Computed values

monoclinic Gd3Y13O24 [C2]
functional: r2SCAN
Gd-projected mean phonon frequency: 147 cm⁻¹
Y-projected mean phonon frequency: 198 cm⁻¹
O-projected mean phonon frequency: 398 cm⁻¹

TiW3 [P4/mmm]
functional: r2SCAN
Ti-projected mean phonon frequency: 265 cm⁻¹
W-projected mean phonon frequency: 148 cm⁻¹

α-MnS [Fm-3m]
functional: r2SCAN
Mn-projected mean phonon frequency: 130 cm⁻¹
S-projected mean phonon frequency: 219 cm⁻¹

monoclinic NaZn(CO3)(OH) [Pc]
functional: r2SCAN
Na-projected mean phonon frequency: 168 cm⁻¹
Zn-projected mean phonon frequency: 181 cm⁻¹
H-projected mean phonon frequency: 1689 cm⁻¹
C-projected mean phonon frequency: 1003 cm⁻¹
O-projected mean phonon frequency: 489 cm⁻¹

orthorhombic CrFeP [Pnma]
functional: r2SCAN
Cr-projected mean phonon frequency: 223 cm⁻¹
Fe-projected mean phonon frequency: 285 cm⁻¹
P-projected mean phonon frequency: 373 cm⁻¹

triclinic AgPdO(PO4) [P-1]
functional: r2SCAN
Ag-projected mean phonon frequency: 97 cm⁻¹
Pd-projected mean phonon frequency: 229 cm⁻¹
P-projected mean phonon frequency: 589 cm⁻¹
O-projected mean phonon frequency: 473 cm⁻¹

CsWF7 [Pa-3]
functional: r2SCAN
Cs-projected mean phonon frequency: 59 cm⁻¹
W-projected mean phonon frequency: 202 cm⁻¹
F-projected mean phonon frequency: 339 cm⁻¹

hexagonal Mn6Si2B [P-62m]
functional: r2SCAN
Mn-projected mean phonon frequency: 224 cm⁻¹
Si-projected mean phonon frequency: 308 cm⁻¹
B-projected mean phonon frequency: 449 cm⁻¹

ScWN3 [P21/m]
functional: r2SCAN
Sc-projected mean phonon frequency: 265 cm⁻¹
W-projected mean phonon frequency: 189 cm⁻¹
N-projected mean phonon frequency: 544 cm⁻¹

ZrSiS [P4/nmm]
functional: r2SCAN
average phonon wavenumber: 256 cm⁻¹
Θ_D from the first moment of the phonon DOS: 491 K
largest frequency gap in the phonon band structure: 0 cm⁻¹
ZPE: 47.6 meV per atom
gravimetric heat capacity at constant volume (298 K): 0.432 J/g·K

rhombohedral ZnGaAsS [R3m]
functional: r2SCAN
Zn-projected mean phonon frequency: 140 cm⁻¹
Ga-projected mean phonon frequency: 184 cm⁻¹
As-projected mean phonon frequency: 194 cm⁻¹
S-projected mean phonon frequency: 258 cm⁻¹

tetragonal Ba3CaF8 [I4/mmm]
functional: r2SCAN
Ba-projected mean phonon frequency: 112 cm⁻¹
Ca-projected mean phonon frequency: 187 cm⁻¹
F-projected mean phonon frequency: 227 cm⁻¹